Computed values

Task: estimate the r²SCAN result for the 197Au Mössbauer spectrum of Ti2AuIn in Pmmn.
Answer: quadrupole splitting (QS) at the Au site -0.98 mm/s, gold electric field gradient (V_zz) -8.35 ×10²¹ V/m² and Au-site field-gradient asymmetry parameter 0.83

Task: estimate the r²SCAN result for the 197Au Mössbauer spectrum of Sc3Au2Ga3 in Cmcm.
Answer: quadrupole splitting (QS) at the Au site 2.17 mm/s, gold electric field gradient (V_zz) 20.4 ×10²¹ V/m² and Au-site field-gradient asymmetry parameter 0.06

Task: estimate the r²SCAN result for the 197Au Mössbauer spectrum of Mg4Au2Sn in R-3m.
Answer: quadrupole splitting (QS) at the Au site 0.58 mm/s, gold electric field gradient (V_zz) 5.48 ×10²¹ V/m² and Au-site field-gradient asymmetry parameter 0.00

Task: estimate the r²SCAN result for the 193Ir Mössbauer spectrum of Ni14IrZn in Amm2.
Answer: quadrupole splitting (QS) at the Ir site 0.45 mm/s, iridium electric field gradient (V_zz) 2.52 ×10²¹ V/m² and Ir-site field-gradient asymmetry parameter 1

Task: estimate the r²SCAN result for the 197Au Mössbauer spectrum of Sc2AuAl in P4/mmm.
Answer: quadrupole splitting (QS) at the Au site 0.49 mm/s, gold electric field gradient (V_zz) 4.61 ×10²¹ V/m² and Au-site field-gradient asymmetry parameter 0.00

Q: What does r²SCAN give for the 193Ir Mössbauer spectrum of IrBiSb in P21/c?
A: The quadrupole splitting (QS) at the Ir site is 2.65 mm/s, the iridium electric field gradient (V_zz) is 16.4 ×10²¹ V/m² and the Ir-site field-gradient asymmetry parameter is 0.56.

Q: What does r²SCAN give for the 197Au Mössbauer spectrum of Na2PdAuIn4 in Amm2?
A: The quadrupole splitting (QS) at the Au site is 2.13 mm/s, the gold electric field gradient (V_zz) is 20.0 ×10²¹ V/m² and the Au-site field-gradient asymmetry parameter is 0.14.

Q: What does r²SCAN give for the 193Ir Mössbauer spectrum of Co3Ir in I4/mmm?
A: The quadrupole splitting (QS) at the Ir site is 0.35 mm/s, the iridium electric field gradient (V_zz) is 2.27 ×10²¹ V/m² and the Ir-site field-gradient asymmetry parameter is 0.00.